Relaxed structures from a DFT study of an As dangling bond (backed by two Ga and one In) near the interface of Al2O3 on In0.5Ga0.5As(110)

They can include metastable forms and reference structures, such as a clean host or a free molecule. Learned potentials proposed many of the starting structures, and made any amorphous part.

A reaction's end (Al60As54Ga30H6In24NO90, net moment 1 μB), relaxed in r2SCAN:
265
Lattice="11.849 0 0 0 12.4576 0 0.4713 -0.3127 30.4117" pbc="T T T"
As 1.667 4.134 0.129
As 1.634 8.232 0.174
As 7.363 8.265 0.168
As 1.653 12.444 0.283
As 7.816 4.135 0.419
Ga 3.103 6.195 0.487
Ga 9.085 1.903 0.603
Ga 8.897 6.456 0.647
Ga 8.935 10.045 0.707
Ga 2.786 2.105 0.833
Ga 2.746 10.302 0.782
As 7.731 12.29 0.768
H 8.527 12.305 2.059
In 0.233 4.124 2.333
In 0.278 8.219 2.418
In 6.128 4.16 2.487
As 10.444 6.194 2.543
In 6.066 8.207 2.454
In 0.189 12.358 2.467
As 10.495 2.025 2.599
As 4.466 2.115 2.611
As 4.444 6.16 2.582
As 10.455 10.246 2.619
As 4.414 10.254 2.584
In 5.852 12.395 2.669
Ga 9.017 2.008 4.625
As 1.7 4.11 4.562
As 7.679 4.095 4.607
Ga 9.049 6.176 4.619
As 1.749 8.21 4.602
As 7.647 8.232 4.572
Ga 9.008 10.305 4.635
As 1.739 12.39 4.608
As 7.616 12.391 4.643
Ga 3.071 2.047 4.677
Ga 3.134 6.146 4.652
Ga 3.079 10.299 4.667
In 0.134 -0.065 6.678
In 6.052 -0.059 6.742
As 4.45 2.017 6.742
As 10.376 2 6.708
In 0.123 4.081 6.656
In 6.075 4.078 6.694
As 4.468 6.144 6.723
As 10.378 6.157 6.71
In 0.124 8.231 6.654
In 6.067 8.22 6.672
As 4.473 10.304 6.703
As 10.38 10.316 6.689
As 1.712 8.229 8.745
Ga 3.085 10.301 8.744
As 1.722 -0.074 8.769
As 7.659 -0.07 8.805
Ga 3.073 2.014 8.81
Ga 9.025 2.001 8.797
As 1.698 4.079 8.769
As 7.66 4.069 8.791
Ga 3.075 6.151 8.761
Ga 9.019 6.151 8.79
As 7.66 8.227 8.764
Ga 9.02 10.309 8.752
As 4.462 6.133 10.805
In 6.056 8.206 10.839
In 11.975 8.22 10.836
As 4.476 10.295 10.78
As 10.371 10.303 10.816
In 6.037 -0.06 10.863
In 11.981 -0.076 10.854
As 4.432 2.001 10.898
As 10.371 1.997 10.897
In 6.053 4.059 10.868
In 11.981 4.066 10.88
As 10.375 6.14 10.879
Ga 3.136 10.273 12.833
Ga 8.931 10.304 12.821
As 1.76 -0.109 12.92
Ga 3.135 6.13 12.871
As 1.762 8.199 12.883
As 7.619 8.196 12.947
As 7.592 -0.059 12.967
Ga 3.104 1.993 13.009
Ga 8.968 1.999 12.962
As 1.751 4.069 12.955
As 7.612 4.077 12.987
Ga 9.006 6.136 12.957
As 10.334 10.23 14.802
In 11.887 -0.141 14.888
In 11.985 8.232 14.938
As 4.497 10.289 14.871
As 10.461 2.027 14.989
As 4.417 6.124 14.979
As 10.412 6.126 15.01
In 6.053 -0.061 15.121
In 6.056 4.048 15.133
In 12.064 4.089 15.078
In 6.032 8.18 15.054
As 4.419 2.014 15.164
Ga 2.694 6.39 16.744
Ga 8.98 10.104 16.824
Ga 2.963 10.251 16.764
As 1.612 -0.105 16.958
As 7.953 -0.095 16.987
As 7.905 3.823 17.033
Ga 2.804 2.035 17.088
Ga 9.037 5.988 17.079
As 7.578 8.05 17.209
As 1.38 8.387 17.166
Ga 9.694 1.887 17.34
As 1.528 4.252 17.34
H 3.94 10.308 17.987
H 7.121 12.189 18.237
O 3.734 6.559 18.338
O 10.308 10.06 18.273
O 10.864 2.937 18.489
O 10.399 0.58 18.929
O 3.378 1.488 18.934
O 10.032 5.633 18.888
Al 10.999 11.447 19.109
Al 11.418 4.548 19.199
Al 2.109 0.149 19.339
O 5.256 3.934 19.254
Al 4.121 5.232 19.426
H 7.978 2.137 19.494
Al 3.925 7.798 19.598
O 5.192 9.019 19.569
O 5.834 11.81 19.627
Al 7.061 8.554 19.675
Al 9.799 9.18 19.729
O 0.753 11.194 19.722
O 8.802 7.781 19.834
O 8.011 10.039 19.819
H 8.919 3.355 19.899
Al 11.115 1.899 19.968
Al 4.065 2.663 20.09
O 1.018 1.37 20.25
O 2.956 4.146 20.223
O 3.123 11.237 20.237
N 8.182 2.763 20.271
Al 9.026 6.147 20.269
O 2.328 8.327 20.326
Al 4.799 10.626 20.265
O 0.766 5.672 20.405
O 7.41 5.492 20.521
O 4.663 6.5 20.541
Al 1.836 10.063 20.49
Al 6.566 3.836 20.555
O 11.352 8.582 20.642
Al 6.131 0.534 20.789
O 10.906 3.688 20.784
O 10.171 10.793 20.774
O 5.709 2.226 20.889
Al 0.819 7.376 20.895
Al 8.405 11.149 21.063
O 7.847 0.339 21.185
O 6.801 7.99 21.419
Al 1.818 4.631 21.494
O 10.495 1.249 21.583
Al 6.081 6.322 21.61
O 3.378 2.072 21.682
Al 1.703 1.777 21.811
Al 8.771 1.687 21.908
O 9.861 6.041 21.882
O 5.716 4.532 22.029
Al 11.255 9.979 22.007
O 5.052 10.139 22.039
O 5.025 0.232 22.065
O 1.223 9.957 22.149
Al 10.19 4.298 22.297
O 1.116 3.276 22.489
Al 6.526 9.27 22.59
O 7.861 10.464 22.572
O 2.75 5.455 22.725
O 0.622 7.086 22.706
O 8.723 3.317 22.762
Al 4.781 1.909 22.856
O 1.218 0.543 22.984
Al 11.178 0.51 23.047
Al 10.686 7.186 23.041
O 5.266 6.658 23.157
O 10.457 8.909 23.177
Al 4.709 11.478 23.247
O 11.011 11.272 23.299
Al 4.543 5.027 23.418
O 8.974 0.564 23.589
O 11.165 4.508 23.732
Al 1.961 9.623 23.721
O 6.405 1.932 23.808
O 4.243 3.373 23.947
Al 2.039 6.587 23.916
O 2.915 8.164 23.851
Al 7.439 3.358 24.113
O 3.212 10.834 24.124
Al 7.953 11.554 24.086
O 4.03 0.753 24.196
O 6.146 8.774 24.215
O 6.207 11.676 24.16
O 11.109 1.721 24.322
Al 0.459 3.077 24.271
Al 2.255 0.615 24.444
Al 4.569 7.667 24.404
Al 10.701 10.077 24.612
O 10.149 6.78 24.662
O 6.6 4.711 24.758
O 2.011 2.283 24.942
O 3.704 6.019 24.938
O 0.686 9.69 24.906
O 8.88 10.356 25.001
Al 9.46 1.441 25.12
Al 5.885 0.669 25.202
Al 11.257 5.394 25.29
O 8.672 3.014 25.375
O 0.958 6.411 25.393
Al 3.687 2.776 25.493
O 7.687 0.419 25.829
O 12.076 3.877 25.861
Al 6.556 8.53 25.921
Al 3.297 11.055 25.947
O 2.01 -0.188 25.992
O 7.513 7.008 26.063
O 4.827 8.202 26.14
Al 9.263 7.047 26.182
O 5.024 1.847 26.32
O 4.905 11.488 26.291
Al 6.772 5.348 26.37
O 10.782 10.296 26.404
O 3.015 3.988 26.699
Al 3.802 5.618 26.678
O 10.023 1.475 26.805
O 10.202 5.671 26.777
O 2.518 9.733 26.822
Al 0.66 9.947 26.767
Al 8.984 10.114 26.802
O 7.132 9.84 26.942
Al 1.2 6.828 27.149
Al 8.934 3.109 27.152
Al 1.342 3.677 27.217
O 5.358 5.534 27.264
O 9.426 8.379 27.314
O 2.907 6.984 27.443
O 7.707 4.372 27.532
Al 3.741 8.59 27.517
Al 7.909 0.366 27.616
O 12.152 8.277 27.588
Al 5.739 10.764 27.678
Al 1.742 0.344 27.769
O 0.921 1.99 27.776
O 0.758 5.273 27.948
O 0.5 11.48 27.949
O 9.07 11.512 27.948
Al 4.95 1.241 28.052
O 6.281 -0.087 28.243
O 3.377 0.577 28.196
Al 11.053 1.877 28.165
O 7.973 2.01 28.2
O 10.372 3.521 28.306
Al 10.871 5.212 28.355
O 4.724 9.621 28.493
Al 10.668 8.262 28.623
Al 10.718 11.5 28.752
Al 6.912 3.334 28.858
O 5.39 2.581 29.044
O 10.683 0.74 29.447
O 10.525 6.609 29.361
O 10.576 9.835 29.474
H 4.667 5.899 29.78

A reaction's end (Al60As54Ga30H6In24NO90, net moment 1 μB), relaxed in r2SCAN:
265
Lattice="11.849 0 0 0 12.4576 0 0.4713 -0.3127 30.4117" pbc="T T T"
As 1.685 4.164 0.104
As 1.641 8.261 0.148
As 7.356 8.275 0.167
As 1.676 0.032 0.261
As 7.81 4.153 0.433
Ga 3.116 6.231 0.461
Ga 9.065 1.913 0.643
Ga 8.889 6.465 0.655
Ga 8.933 10.035 0.726
Ga 2.769 10.331 0.727
Ga 2.83 2.151 0.804
As 7.73 12.291 0.787
H 8.545 12.306 2.064
In 0.25 4.154 2.312
In 0.293 8.246 2.399
In 0.203 12.387 2.443
In 6.128 4.197 2.492
As 10.459 6.222 2.527
In 6.065 8.24 2.452
As 4.48 2.146 2.602
As 10.514 2.054 2.595
As 4.446 6.194 2.561
As 4.415 10.288 2.552
As 10.472 10.272 2.612
In 5.858 12.422 2.677
As 1.716 4.146 4.537
As 1.754 -0.034 4.581
As 7.633 -0.027 4.637
Ga 9.034 2.047 4.61
As 7.699 4.136 4.587
Ga 3.143 6.185 4.633
Ga 9.069 6.215 4.603
As 1.761 8.247 4.581
As 7.666 8.271 4.552
Ga 3.091 10.334 4.638
Ga 9.025 10.345 4.63
Ga 3.082 2.082 4.661
In 0.146 4.127 6.635
In 0.144 8.279 6.639
In 0.158 -0.024 6.657
In 6.069 -0.015 6.737
As 10.404 2.044 6.671
As 4.47 2.061 6.717
In 6.09 4.125 6.662
As 4.488 6.193 6.693
As 10.404 6.204 6.683
In 6.09 8.265 6.653
As 4.495 10.347 6.666
As 10.4 10.362 6.678
As 1.752 -0.023 8.742
Ga 9.051 2.055 8.745
As 1.733 4.135 8.735
As 7.689 4.125 8.736
Ga 3.1 6.212 8.735
As 1.738 8.289 8.721
As 7.691 8.28 8.736
Ga 3.116 10.355 8.711
Ga 9.043 10.366 8.744
As 7.685 -0.014 8.791
Ga 3.1 2.066 8.79
Ga 9.049 6.205 8.761
As 4.519 10.358 10.735
In 12.015 -0.02 10.831
As 10.415 2.058 10.812
In 0.168 4.13 10.844
In 6.08 4.129 10.801
As 4.49 6.206 10.771
As 10.419 6.207 10.837
In 6.095 8.269 10.813
In 12.008 8.293 10.819
As 10.396 10.368 10.807
In 6.07 0.004 10.859
As 4.465 2.064 10.872
Ga 3.158 6.222 12.836
Ga 3.184 10.362 12.787
Ga 8.963 10.382 12.823
As 1.792 -0.046 12.896
Ga 9.017 2.09 12.858
As 1.807 4.141 12.902
As 7.663 4.162 12.881
Ga 9.063 6.219 12.919
As 1.798 8.301 12.86
As 7.66 8.265 12.917
As 7.643 0.029 12.953
Ga 3.142 2.048 12.991
As 10.552 2.091 14.809
As 10.336 10.324 14.833
As 4.588 10.399 14.795
In 11.93 -0.087 14.884
As 4.429 6.183 14.935
In 6.091 4.124 14.984
In 0.262 4.182 15.005
As 10.505 6.253 14.964
In 6.043 8.243 15.002
In 12.059 8.37 14.95
As 4.462 2.083 15.141
In 6.153 0.038 15.167
Ga 2.712 6.434 16.713
Ga 3.128 10.378 16.731
As 1.666 -0.061 16.939
Ga 9.033 6.088 16.939
Ga 8.989 10.219 16.894
As 8.057 0.094 17.033
Ga 9.529 2.371 16.994
As 7.748 4.091 16.977
Ga 2.84 2.068 17.077
As 7.591 8.129 17.143
As 1.527 8.516 17.157
As 1.518 4.279 17.313
H 4.164 10.573 17.904
O 3.704 6.539 18.34
O 10.341 10.014 18.294
O 10.802 2.86 18.411
H 7.818 3.329 18.802
O 9.99 5.573 18.878
O 3.4 1.449 18.974
Al 11.353 4.473 19.131
O 10.319 0.464 19.175
Al 10.951 11.373 19.247
Al 2.093 0.132 19.325
O 5.156 3.917 19.289
Al 4.015 5.208 19.44
Al 3.874 7.78 19.596
Al 7.038 8.466 19.618
O 5.147 9.001 19.565
H 8.067 1.967 19.702
Al 9.746 9.115 19.723
O 8.037 9.918 19.652
N 8.001 2.977 19.796
O 0.763 11.176 19.752
Al 11.09 1.815 19.945
O 8.759 7.695 19.857
H 8.945 3.312 19.978
O 6.223 11.581 20.049
Al 4.028 2.648 20.128
O 2.866 4.103 20.243
O 3.168 11.206 20.214
O 1.026 1.358 20.259
Al 8.989 6.063 20.261
Al 4.833 10.578 20.345
O 0.689 5.619 20.429
O 2.287 8.294 20.35
Al 1.848 10.046 20.515
Al 6.45 3.86 20.571
O 7.351 5.46 20.59
O 4.576 6.477 20.56
O 10.802 3.577 20.724
O 11.302 8.518 20.654
O 10.051 10.699 20.8
Al 8.11 11.172 20.816
O 5.712 2.219 20.907
Al 0.774 7.332 20.901
Al 6.189 0.572 20.96
O 7.949 0.48 21.218
O 6.72 7.963 21.388
Al 1.734 4.59 21.51
Al 6.003 6.303 21.624
O 10.606 1.207 21.748
Al 1.708 1.757 21.824
O 3.381 2.096 21.752
O 9.827 5.93 21.886
O 5.577 4.515 22.024
Al 11.178 9.914 21.993
O 4.994 0.228 22.126
O 4.945 10.091 22.116
O 1.181 9.927 22.159
Al 8.947 1.407 22.298
Al 10.165 4.188 22.277
O 7.734 10.457 22.424
O 1.045 3.222 22.511
Al 6.441 9.212 22.573
O 8.688 3.142 22.683
O 2.674 5.409 22.744
O 0.571 7.027 22.716
O 1.319 0.48 23.006
Al 4.758 1.909 22.95
Al 10.63 7.115 23.029
Al 11.369 0.398 23.119
O 5.213 6.628 23.184
O 10.411 8.84 23.184
O 11.001 11.198 23.321
Al 4.684 11.461 23.315
Al 4.418 5.013 23.392
Al 1.927 9.612 23.736
O 8.92 0.393 23.754
O 11.069 4.374 23.767
O 6.408 1.884 23.856
Al 1.977 6.569 23.929
O 2.871 8.144 23.86
O 4.258 3.373 24.031
Al 7.916 11.348 23.995
Al 7.486 3.274 24.147
O 6.127 8.744 24.222
O 3.169 10.835 24.177
O 6.211 11.638 24.204
O 4.048 0.731 24.267
Al 0.409 2.988 24.327
O 11.117 1.556 24.421
Al 4.519 7.642 24.429
Al 2.288 0.574 24.509
Al 10.679 9.992 24.614
O 6.765 4.696 24.735
O 10.109 6.708 24.656
O 3.636 6 24.942
O 0.658 9.63 24.929
O 2.009 2.246 24.964
O 8.823 10.213 24.979
Al 5.928 0.63 25.275
Al 9.435 1.267 25.267
Al 11.207 5.324 25.298
O 8.723 2.899 25.389
O 0.901 6.364 25.398
Al 3.681 2.746 25.56
O 12.05 3.826 25.894
Al 6.531 8.502 25.934
O 1.985 -0.218 26.048
O 7.672 0.423 25.969
Al 3.278 11.032 26.013
O 7.491 6.99 26.09
Al 9.242 7.017 26.182
O 4.796 8.182 26.157
O 4.899 11.452 26.326
O 5.038 1.824 26.37
Al 6.792 5.305 26.354
O 10.74 10.308 26.385
O 2.985 3.959 26.737
Al 3.769 5.587 26.677
O 10.164 5.633 26.789
Al 0.621 9.933 26.782
Al 8.953 10.084 26.81
O 10.027 1.41 26.912
O 2.486 9.705 26.857
O 7.105 9.809 26.966
Al 1.161 6.804 27.145
Al 8.931 3.045 27.188
O 5.344 5.465 27.196
Al 1.315 3.654 27.266
O 9.419 8.356 27.309
O 2.874 6.949 27.442
O 7.694 4.31 27.531
Al 3.704 8.556 27.546
O 12.119 8.257 27.585
Al 7.882 0.326 27.738
Al 5.72 10.726 27.72
Al 1.722 0.307 27.847
O 0.915 1.964 27.832
O 0.722 5.259 27.959
O 0.465 11.442 27.978
O 9.047 11.459 27.995
Al 4.945 1.214 28.098
O 3.376 0.546 28.194
Al 11.057 1.851 28.25
O 6.248 -0.133 28.325
O 7.973 1.979 28.288
O 10.365 3.494 28.341
Al 10.839 5.191 28.369
O 4.692 9.586 28.524
Al 10.645 8.24 28.633
Al 10.695 11.474 28.797
Al 6.901 3.315 28.892
O 5.38 2.552 29.097
O 10.504 6.593 29.367
O 10.684 0.702 29.513
O 10.57 9.802 29.495
H 4.678 5.934 29.749

A reaction's end (Al60As54Ga30H6In24NO90, net moment 1 μB), relaxed in r2SCAN:
265
Lattice="11.849 0 0 0 12.4576 0 0.4713 -0.3127 30.4117" pbc="T T T"
As 1.66 4.133 0.134
As 1.63 8.232 0.178
As 7.361 8.265 0.17
As 1.646 12.44 0.281
As 7.813 4.136 0.423
Ga 3.095 6.194 0.501
Ga 9.084 1.905 0.604
Ga 8.897 6.457 0.647
Ga 8.934 10.046 0.707
Ga 2.777 2.101 0.834
Ga 2.745 10.301 0.779
As 7.732 12.292 0.774
H 8.529 12.306 2.063
In 0.232 4.122 2.34
In 0.277 8.219 2.422
In 6.123 4.158 2.49
As 10.444 6.193 2.543
In 6.065 8.206 2.457
In 0.189 12.355 2.469
As 10.495 2.022 2.601
As 4.463 2.112 2.61
As 4.442 6.16 2.592
As 10.453 10.245 2.621
As 4.413 10.253 2.583
In 5.852 12.394 2.674
Ga 9.017 2.006 4.627
As 1.701 4.108 4.567
As 7.679 4.094 4.604
Ga 9.05 6.175 4.618
As 1.749 8.21 4.606
As 7.647 8.23 4.574
Ga 9.007 10.304 4.639
As 1.739 12.388 4.609
Ga 3.071 2.044 4.678
Ga 3.134 6.145 4.662
Ga 3.081 10.298 4.667
As 7.615 12.39 4.65
In 0.136 -0.068 6.679
As 4.452 2.015 6.743
As 10.378 1.998 6.709
In 0.126 4.079 6.662
In 6.076 4.077 6.689
As 4.469 6.143 6.733
As 10.382 6.156 6.707
In 0.126 8.231 6.659
In 6.069 8.218 6.675
As 4.476 10.303 6.702
As 10.38 10.315 6.695
In 6.054 -0.06 6.753
Ga 3.09 10.301 8.745
As 1.726 -0.076 8.768
As 7.661 -0.07 8.821
Ga 3.077 2.012 8.812
Ga 9.028 2.001 8.799
As 1.703 4.077 8.774
As 7.665 4.07 8.78
Ga 3.078 6.151 8.774
Ga 9.026 6.151 8.786
As 1.715 8.231 8.751
As 7.665 8.224 8.765
Ga 9.021 10.309 8.762
In 6.057 4.061 10.849
As 4.46 6.134 10.822
In 6.063 8.202 10.841
In 11.98 8.225 10.844
As 4.487 10.292 10.776
As 10.373 10.306 10.827
In 6.042 -0.06 10.886
In 11.986 -0.077 10.853
As 4.438 2.001 10.9
As 10.377 1.995 10.898
In 11.985 4.066 10.885
As 10.385 6.142 10.872
Ga 3.147 10.279 12.826
Ga 8.937 10.309 12.838
As 1.774 -0.111 12.911
Ga 3.129 6.139 12.892
Ga 9.019 6.144 12.947
As 1.762 8.215 12.893
As 7.629 8.199 12.947
As 7.596 -0.056 13
Ga 3.109 1.994 13.011
Ga 8.978 1.999 12.966
As 1.751 4.068 12.963
As 7.628 4.082 12.953
As 10.321 10.248 14.833
In 11.914 -0.154 14.884
As 4.511 10.297 14.862
As 10.478 1.99 14.987
As 4.417 6.134 14.996
As 10.441 6.141 14.994
In 6.038 8.186 15.048
In 11.996 8.255 14.961
In 6.056 4.059 15.059
In 12.065 4.081 15.089
In 6.055 -0.054 15.176
As 4.425 2.024 15.165
Ga 2.706 6.393 16.777
Ga 3 10.259 16.769
As 7.943 3.862 16.936
Ga 8.946 10.15 16.86
As 1.641 -0.103 16.952
Ga 9.068 6.04 17.041
As 7.893 -0.07 17.098
Ga 2.817 2.041 17.098
As 7.577 8.066 17.203
As 1.408 8.405 17.184
Ga 9.701 1.877 17.34
As 1.533 4.253 17.348
H 3.994 10.337 17.976
H 7.037 4.05 18.118
O 10.306 10.069 18.274
O 3.724 6.542 18.393
O 10.86 2.938 18.481
O 10.411 0.581 18.924
O 3.388 1.484 18.946
O 10.025 5.63 18.858
Al 11 11.446 19.123
Al 11.415 4.554 19.192
Al 2.114 0.139 19.335
O 5.237 3.93 19.351
H 7.976 2.109 19.499
Al 4.087 5.217 19.485
O 5.193 8.994 19.58
O 5.859 11.803 19.601
Al 3.929 7.773 19.66
Al 7.065 8.541 19.672
Al 9.795 9.183 19.725
O 0.758 11.189 19.722
O 8.807 7.776 19.817
O 8.014 10.027 19.817
H 8.919 3.337 19.89
Al 11.118 1.899 19.962
Al 4.047 2.651 20.125
O 1.018 1.36 20.239
Al 9.015 6.139 20.236
Al 4.813 10.625 20.243
O 3.13 11.223 20.227
N 8.187 2.743 20.27
O 2.919 4.124 20.253
O 0.725 5.671 20.399
O 2.323 8.315 20.354
O 7.395 5.494 20.457
Al 1.838 10.057 20.497
Al 6.596 3.818 20.608
O 4.66 6.462 20.604
O 11.342 8.597 20.633
Al 6.131 0.527 20.774
O 10.889 3.689 20.771
O 10.165 10.805 20.775
Al 0.795 7.373 20.894
O 5.704 2.226 20.95
Al 8.393 11.146 21.055
O 7.844 0.336 21.184
O 6.818 7.979 21.421
Al 1.775 4.626 21.517
O 10.501 1.245 21.58
Al 6.114 6.309 21.626
O 3.365 2.039 21.697
Al 1.69 1.757 21.807
Al 8.779 1.674 21.904
O 9.821 6.038 21.87
Al 11.246 9.984 22.008
O 5.052 10.122 22.026
O 5.027 0.206 22.052
O 5.965 4.508 22.182
O 1.218 9.961 22.157
Al 10.186 4.302 22.285
O 1.075 3.241 22.478
Al 6.522 9.259 22.589
O 7.849 10.464 22.566
O 2.596 5.497 22.738
O 0.54 7.158 22.7
Al 4.783 1.886 22.849
O 8.73 3.309 22.759
O 1.212 0.528 22.988
Al 10.615 7.209 23.024
Al 11.18 0.512 23.05
O 5.333 6.65 23.183
O 10.4 8.931 23.167
Al 4.708 11.457 23.238
O 11.001 11.277 23.304
O 8.961 0.569 23.585
O 11.158 4.523 23.718
Al 4.957 4.977 23.716
Al 1.956 9.609 23.727
O 6.402 1.92 23.814
O 4.262 3.366 23.938
Al 1.927 6.617 23.851
O 2.895 8.131 23.889
Al 7.427 3.35 24.078
O 3.222 10.803 24.123
Al 7.942 11.554 24.073
O 4.024 0.735 24.186
O 6.136 8.782 24.219
O 6.199 11.671 24.163
O 11.094 1.731 24.317
Al 0.451 3.085 24.255
Al 2.252 0.62 24.439
Al 4.555 7.63 24.419
Al 10.682 10.082 24.61
O 10.115 6.783 24.652
O 6.511 4.674 24.809
O 2.006 2.288 24.933
O 0.67 9.683 24.901
O 3.883 5.962 24.994
O 8.864 10.365 25.005
Al 9.439 1.456 25.109
Al 5.871 0.66 25.206
Al 11.247 5.402 25.278
O 8.642 3.037 25.364
O 0.948 6.42 25.384
Al 3.674 2.784 25.481
O 7.677 0.431 25.832
O 12.068 3.885 25.847
Al 6.543 8.543 25.919
Al 3.295 11.049 25.939
O 2.009 -0.191 25.982
O 7.49 6.996 26.06
Al 9.248 7.049 26.182
O 4.821 8.216 26.152
O 5.006 1.849 26.315
O 4.898 11.495 26.296
Al 6.754 5.361 26.438
O 10.77 10.295 26.403
O 3.014 3.985 26.707
Al 3.825 5.605 26.732
O 10.013 1.502 26.792
O 10.197 5.678 26.77
O 2.507 9.735 26.82
Al 0.65 9.947 26.761
Al 8.972 10.121 26.803
O 7.123 9.843 26.952
Al 8.933 3.108 27.147
Al 1.199 6.831 27.138
Al 1.334 3.68 27.202
O 9.41 8.38 27.311
O 5.366 5.513 27.373
O 2.906 6.984 27.441
O 7.72 4.376 27.539
Al 3.731 8.597 27.523
Al 7.895 0.371 27.618
O 12.145 8.275 27.581
Al 5.727 10.769 27.686
Al 1.735 0.347 27.756
O 0.913 1.993 27.762
O 0.755 5.276 27.936
O 0.491 11.486 27.939
O 9.064 11.523 27.945
Al 4.936 1.248 28.049
O 6.27 -0.081 28.247
O 3.364 0.583 28.199
Al 11.048 1.884 28.158
O 7.968 2.015 28.2
O 10.369 3.528 28.303
Al 10.869 5.217 28.348
O 4.707 9.632 28.504
Al 10.661 8.264 28.617
Al 10.712 11.505 28.748
Al 6.908 3.335 28.867
O 5.386 2.583 29.043
O 10.678 0.746 29.438
O 10.519 6.612 29.354
O 10.568 9.838 29.466
H 4.662 5.902 29.801
